First-principles data

According to ωB97X-D3(BJ), the gas-phase conversion of Ga(C2H5)(OH)2 to Ga(OH)3 via protonolysis by H2O with release of C2H6 has a length of the reacting Ga–C bond in the first reactant of 1.95 Å, a Ga-C Mayer BO (reacting bond, reactant 1) of 1.04, a q_Hirshfeld(Ga) in the first reactant of 0.60 e, a second reactant's reacting H–O bond length of 0.96 Å and a Mayer bond order of the reacting H-O bond in the second reactant of 1.00.